Calculated properties

Formula, Space group, Method, Remark, Mixing enthalpy with respect to P2/c MgMoO4 and P2/c CaMoO4 [meV per atom]
monoclinic CaMgMo2O8, "P2, monoclinic", HSE06 hybrid DFT, doubtful: it includes the strain energy of another functional's geometry, 37.80